Simulation summary

Ga2O3 (amorphous), Ga atom (bonded to 4 O at 1.82 to 1.90 Å) (the higher in coupling of 2 such), quenched sample no. 8, free of defects / r²SCAN (remark: such values missed their lab check; a learned potential made the glass) / nuclear quadrupole coupling constant C_Q of ⁷¹Ga 18.8 MHz / η_Q 0.58
wurtzite Zn0.67Mg0.33O with La on 4.17% of the cation sites and compensating vacancies on 2.08% of the cation sites, stress-free, one quasi-random Zn29Mg16La2O48 cell / r2SCAN+rVV10 (remark: not checked against measurements) / kt² 15.5 %
formerly bare MgO(100) after exchanging 5.7 O per nm² for Br at 2 Br per O, 1.41 nm² supercell / r2SCAN+rVV10 (remark: a rebuilt layer, which a real surface needn't reach; from a provisional projection) / average ICOHP of uncleaved magnesium–oxygen back bonds before the surface is modified (raised surface Mg with 5 added Br attached) -1.41 eV / mean ICOHP after surface treatment for the intact magnesium–oxygen back bonds of a lifted surface Mg attached to 5 added Br -1.32 eV
parallel AlS bilayer (GaSe prototype) translating from AbbA BccB to AbbA CaaC stacking, stacking order: bottom → top, anions: uppercase / r2SCAN+rVV10 (remark: not checked against measurements) / E_DW (shear wall, FK model) 0.657 eV/nm / γ_DW (tensile, Frenkel-Kontorova) 1.074 eV/nm / FK-model width of a tensile domain boundary 7.77 nm
single-silanol-terminated (101) surface of α-cristobalite SiO2 with a hydroxyl density of 4.9 nm⁻², etch step (*O)3SiF + HF(g) → (*O)2SiF2 + *OH (HF breaking the Si-O back bond; biaxially strained by -2%), cell area 1.57 nm² / RPBE//r2SCAN+rVV10 (remark: not checked against measurements) / pre-reaction adsorption energy (negative = favorable) -0.37 eV / energy of reaction (infinitely separated reactants to product) 0.55 eV / reaction energy at the most favourable site found (product relative to separated reactants) -0.07 eV
surface reaction CH3OH(ads) + Br(ads) → CH3O(ads) + HBr(ads) on W(110) / RPBE//rev-vdW-DF2 (remark: not checked against measurements) / ΔE of reaction with adsorbates at infinite separation 1.12 eV
hydroxylated α-Al2O3(0001) surface with 15.3 bridging OH groups per nm², band of the rock of CH2 bonded to two C (the lower in wavenumber of 2 such; one mode per cell) at the reacting site after the step Ru(chd)(CO)3 → Ru(chd)(CO)2* + CO (chd = 1,3-cyclohexadiene), 1.4 nm² surface cell / r2SCAN+rVV10 (remark: such values missed their lab check in r2SCAN+rVV10; the product may have lower forms) / harmonic frequency 817 cm⁻¹ / harmonic wavenumber ν̃ of the deuterated analogue (D instead of H) 625 cm⁻¹
dissociation of adsorbed O2 into 2 adsorbed O on Ru(10-15) precovered with 1.2 2,3-dimethylbutadiene per nm², 1.69 nm² cell, dmbd: 2,3-dimethylbutadiene / harmonic transition-state theory on optB88-vdW//rev-vdW-DF2 (remark: the same calculation in rev-vdW-DF2 missed its lab check on clean surfaces' barriers) / log10 of the reverse rate coefficient in s⁻¹ per surface site at 300 °C, for unit coverages of the reacting species -18.5
hydroxylated wz-ZnO(0001) (5.6 μ-OH nm⁻²), C atom (bonded to 3 H and N; C-N 1.47 Å; one of 2 alike) of intact adsorbed HfCp(NMe2)3, coverage = 0.92/nm2 / r2SCAN ΔSCF on r2SCAN+rVV10 geometries (remark: not checked against measurements; the slab has an unscreened polarization field; partly dissociated, with a bond stretched by over 18%; a bond of the surface opens) / shift in C 1s core-electron binding energy (CEBE) from C coordinated to 3 H and one N in an isolated HfCp(NMe2)3 molecule -2.56 eV / initial-state contribution to the C 1s core-level shift relative to C bonded to 3 H and N in gas-phase HfCp(NMe2)3 -1.26 eV / ΔBE_final(C 1s) (screening term, vs C bonded to 3 H and N in gas-phase HfCp(NMe2)3) -1.30 eV
solid Fe(C11H11ClSi) (C11H11ClSi has SMILES C[Si](Cl)(c1ccc[cH-]1)c1ccc[cH-]1), molecular crystal, space group Cc, Z = 2 per primitive cell / rev-vdW-DF2 (remark: this method missed its lab check on differences between like compounds; melting and decomposition are ignored; this method overstates metal-organics' vapor pressures, on average over tenfold; this functional's sublimation energies depend on the pseudopotentials) / log10(p_vap/Pa) at 25 °C -1.5 / log10(p_vap/Pa) at 50 °C -0.2 / log10(p_vap/Pa) at 100 °C 1.8 / log10(p_vap/Pa) at 150 °C 3.4 / sublimation temperature at 1 Torr vapor pressure 382 K
monoclinic HfO2(-111) hydroxylated to 2.3 terminal OH/nm² and 2.3 bridging OH/nm², reaction O-H* + O-InMe2* → (O)2InMe* + CH4 (later ligand exchange; following O-H* + InMe3 → O-InMe2* + CH4; the grafted In is bonded to one O and one OH of the surface), cell area 1.31 nm² / r2SCAN+rVV10 / top of the slab's occupied states referenced to vacuum after the step once any gaseous product has left -6.16 eV / vacuum-referenced LUMO level of the slab after the step and desorption of any gaseous product -1.94 eV / reaction-induced change in the cell's outward surface dipole, with any gaseous byproduct removed, relative to the surface before the step 0.00 e Å
missing oxygen atom in amorphous In-Ga-Zn oxide with In, Ga and Zn in the atomic ratio 2:3:1, averaged over samples / HISS (remark: a learned potential made the glass; not checked against measurements) / E_C − ε(+2/0) with each charge state at its lowest-energy site 0.13 eV
cubic C in Fd-3m, substitutional Nb (NbC), charge 0, spin 1/2, about D2d symmetry, nucleus: C with 4 C at 1.54 to 1.56 Å, 2.96 Å from the atom with the most spin, mean of 4 alike / HSE / ¹³C isotropic hyperfine parameter a_iso -1.58 MHz / dipolar part of the ¹³C hyperfine interaction, (A∥ − A_iso)/2 0.55 MHz / atomic spin population (Voronoi partitioning) -0.001 electrons / PAW-sphere p spin population of the atom -0.001 electrons
InGaZnO4 in a low-density amorphous state at 4.75 g/cm³, In atom (neighbours O at 2.07, 2.10, 2.11, 2.23, 2.41 and 2.54 Å; nearest metal In at 3.13 Å; 5.54 Å from the defect) at an O vacancy holding one H (charge 0; as H on metal; the missing O was bonded to 3 In; nearest metals In at 2.3 Å, In at 2.3 Å, In at 3.0 Å, Zn at 3.2 Å and Ga at 3.2 Å) / HSE06 on r2SCAN geometries (remark: a learned potential made the glass; this form is never the stable one in HSE06) / site-projected s spin magnetisation (PAW sphere) 0.003 electrons / atomic p spin population (PAW sphere) -0.001 electrons / d-orbital spin population in the atom's PAW sphere 0.000 electrons
3C-SiC(001)-2×1, otherwise covered with H, reaction Br* + H* → HBr(g) (recombinative desorption) at the two atoms of one dimer (Si-Br and Si-H), 1.52 nm² supercell / r2SCAN+rVV10 / ZPE(separated products) − ZPE(initial state) -0.13 eV
non-crystalline In-Zn oxide of metal composition In:Zn = 1:5, O atom (neighbours Zn at 1.90 Å (which has 4 O), Zn at 1.93 Å (4 O), Zn at 2.02 Å (4 O), Zn at 2.15 Å (5 O); 2.83 Å from the defect) at interstitial H (charge -1; as H on metal; nearest metals Zn at 1.6 Å, Zn at 1.8 Å, Zn at 2.2 Å, Zn at 3.3 Å and Zn at 3.3 Å) / r²SCAN (remark: such values missed their lab check; a learned potential made the glass; usually not the lowest form at this charge; includes a lasting rearrangement of the glass) / ¹⁷O quadrupolar coupling constant C_Q -2.52 MHz / η_Q 0.68
SiH4 adsorbed on a silicon-terminated TaSi2(10-12) slab precovered with 7.9 bromine atoms per nm², supercell area of 1.53 nm² / RPBE//rev-vdW-DF2 (remark: the same calculation in rev-vdW-DF2 missed its lab check on clean surfaces; the surface itself rearranges; it may split as it lands; an adsorbed state may be short-lived; the layer has a lower arrangement that the search missed; may include a further rebuilding of the surface; the clean surface was searched harder than the layer; it binds differently on the clean surface) / change in adsorption energy relative to the clean surface (positive = weaker binding) 0.30 eV
V_N–S complex near the SiO2/polar GaN interface, 1.3 Å from the SiO2/Ga-face GaN(0001) interface (interface 1), on the GaN side / HSE (remark: one site in one model; this method missed its lab check) / isotropic hyperfine coupling constant A_iso of the 69Ga nucleus with the most spin density, charge state 0 4554.2 MHz
InAlP2 (space group P-4m2) with 12.5% of the Al atoms replaced by Si (1.4×10²¹ cm⁻³), atomically ordered alloy, neutral dopants on a regular lattice, r2SCAN cell of the dopant-free crystal, SOC off / r²SCAN (remark: the same calculation in HSE06 missed its lab check; the sampled k-points may miss some valleys) / electron optical effective mass 0.472 m_e / intraband plasma frequency 1.99 eV
Si2Cl6/NbSi2(10-12) (Si-terminated, Si precoverage 13.7 nm⁻²), supercell area of 1.53 nm² / RPBE//rev-vdW-DF2 (remark: the same calculation in rev-vdW-DF2 missed its lab check on clean surfaces; the layer has a lower arrangement that the search missed) / adsorption energy (negative values indicate binding) 0.39 eV / change in adsorption energy relative to the clean surface (positive = weaker binding) -0.04 eV
HF/H3O⁺-mediated aqueous Si-O bond scission in Si(OH)3-OSi(CH3)3, modelling a silylated oxide or a low-k film, 3 more waters included explicitly, 1 mol dm⁻³ etchant with its components already associated, proceeds associatively / r2SCAN-D4/SMD//B3LYP-D4 (remark: this method missed its lab check) / activation free energy at 25 °C (largest rise from the reactants or any earlier minimum) 61.0 kJ/mol / log10 k (Eyring, per bond, k in s⁻¹, 25 °C, 1 M preassociated etchant) 2.1
amorphous phase of ZnSnO3, reaction Zn-O + HCl → Zn-Cl + H-O of one molecule with one Zn-O bond, single representative site, bond length 2.1 Å, nearest neighbors 6 O for the attacked Zn and 3 Zn and 1 Sn for the leaving O, whose other bonds lie at 89°, 107° and 148° to the breaking bond / PBE0-D3(BJ) on r2SCAN+rVV10 geometries (remark: a learned potential made the glass; the molecule falls apart with no barrier) / calculated product-state energy gap of the cell at the Gamma point 3.01 eV
CH3-terminated Si(111) (one CH3 per surface Si atom), F atom (bonded to C of the surface) of reacted F2 (split into CH3F (with CH3 from the slab, with no bond to the surface) and F (on Si)), coverage = 0.87/nm2 / r2SCAN+rVV10 (remark: other products may be lower) / r(F_ads–C_surf) 1.39 Å / perpendicular height above the outermost heavy atom of the adsorbate-free substrate 2.3 Å
initially bare WO3(001) (monoclinic phase), 1.8 O/nm² exchanged, 2 F in for every O out, removal of one surface atom as WO2F2(g), 1.08 nm² supercell / RPBE//r2SCAN+rVV10 (remark: not checked against measurements; an upper bound) / removal energy of the most easily removed site found, with surface species providing any ligands 0.74 eV
cubic HfN in Fm-3m, vacancy-mediated Y diffusion, substitutional on the Hf site, paired with V_Hf / r²SCAN (remark: not checked against measurements) / solute–vacancy binding energy (positive = attractive) 0.03 eV
surface reaction Ir(acac)(CO)2* -> Ir(CO)2* + acac* on the (111) surface of Ir precovered with 5.6 CO per nm², 1.61 nm² cell, acac: acetylacetonate / RPBE//rev-vdW-DF2 (remark: DFT didn't follow the whole path) / E_TS − E(gas-phase reactant) 2.22 eV
the aqueous conversion of [CeF3(OH)(H2O)2]⁻ (roughly octahedral, doublet) to [CeF3(OH)]⁻ (tetrahedral, doublet), balanced by liquid water / r2SCAN-D4/SMD//B3LYP-D4 with no outer waters (remark: not checked against measurements; Ce's f orbital was held fixed, which can move it by several kJ/mol) / standard Gibbs free energy change at 25 °C -0.4 kJ/mol
gas-phase insertion Ni(tmeda)Cl2 + SiF2 → Ni(SiClF2)(tmeda)Cl, tmeda: tetramethylethylenediamine / ωB97X-D3(BJ) / Hirshfeld (stockholder) charge of nickel in the product -0.03 e / Hirshfeld (stockholder) charge of silicon in the product 0.32 e
hydroxyl-covered (0001) facet of hexagonal-phase La2O3 (10.0 OH/nm²), band of the Mo-O stretch of O bonded to La and Mo (one mode per cell) at the reacting site after the step O-H* + MoO2Cl2 → O-MoO2Cl* + HCl, 1.2 nm² surface cell / GGA-PBEsol (remark: one of several forms of this termination; the product may have lower forms) / average length of the bonds undergoing the stretching vibration 1.758 Å
amorphous 10:1:1 indium-gallium-zinc oxide, Ga atom (with a share of the trapped electrons; neighbours O at 1.86, 1.88 and 1.96 Å; nearest metal In at 2.78 Å; 1.81 Å from the defect) at an O vacancy (charge 0; the missing O was bonded to 2 In and 1 Ga; nearest metals In at 1.7 Å, Ga at 1.8 Å, In at 2.6 Å, Zn at 3.7 Å and Ga at 3.8 Å) / LAK on r2SCAN geometries (remark: such values missed their lab check; a learned potential made the glass) / nuclear quadrupole coupling constant C_Q of ⁷¹Ga 17.0 MHz / η_Q 0.47
single S atom inserted into amorphous TaN, averaged over supercells, no ZPE correction / PBEsol on rescaled r2SCAN geometries (remark: not checked against measurements; the glass itself settled at a saddle, which makes this unsure; one hop may have a higher saddle; leaves out a cell with no converged saddle; for H in metallic glasses such barriers are mostly above the measured ones; a learned potential made the glass) / energy barrier to permeation per permeating atom measured from gas-phase S2 (S = 1) 2.17 eV
amorphous ZrO2 with one added Ir atom, total cell charge -1, mean over cells of the lowest-energy site / r²SCAN (remark: a learned potential made the glass) / Bader partial charge of iridium -0.34 e / total magnetic moment 0.0 μ_B